DFT results

Calculations on monoclinic C₁₂H₈N₆O₂S [#15] with r2SCAN+rVV10 yield a formation enthalpy of 0.03 eV/atom.
Calculations on triclinic C₁₂H₁₄ClN₃ [#2] with r2SCAN+rVV10 shifted to the HSE06 gap yield a calculated onset energy in excess of the band gap E_g of 0.02 eV, a direct optical absorption onset E_onset at 10 μm⁻¹ of 2.53 eV, an α_direct at λ = 589 nm of 0.00 per μm and a theoretical maximum power conversion efficiency of a 0.5 μm thick solar cell from direct absorption of 12.6 %.
With r²SCAN, we obtain for SrIn2Ga2 [I4/mmm] a shear modulus of elasticity of 24.4 GPa, a Young modulus of 62.9 GPa, a Poisson's ratio of 0.29, a ρ of 6.15 g cm⁻³, a B of 49.4 GPa and a universal anisotropy index A^U of 0.64.
Calculations on CsCN7 [P212121] with r²SCAN yield a bulk modulus B of 12 GPa.